Computed values

crystal, symmetry, theory, calculated bandgap [eV]
CsCl-type LiAu, Pm-3m, r2SCAN, 0.0